[DFT (r2SCAN)] Ba2CaUO6 [P21/c]: net magnetic moment = 0.0 μB per atom
[hybrid DFT (HSE06)] Cu₈CaBa₁₅O₂₄ [C2] (remark: the magnetic order is undecided): net magnetic moment = 0.0 μB per atom
[DFT (r2SCAN)] IrW₅Ta₆ [Immm]: net magnetic moment = 0.0 μB per atom
[hybrid DFT (HSE06)] AgZnInSe3 [Cm]: net magnetic moment = 0.0 μB per atom
[r2SCAN+rVV10] Cd₃HgS₄ [I4̄2m]: net magnetic moment = 0.0 μB per atom
[DFT (r2SCAN)] Zn₃Cu₆Si [P2₁/m]: net magnetic moment = 0.0 μB per atom
[DFT (r2SCAN)] VSc₈Gd₇O₁₆ [R3̄m] (remark: the magnetic order is undecided): net magnetic moment = 0.1 μB per atom
[hybrid DFT (HSE06)] Ti₁₂Zr₃HfBa₁₆O₄₈ [I4mm]: net magnetic moment = 0.0 μB per atom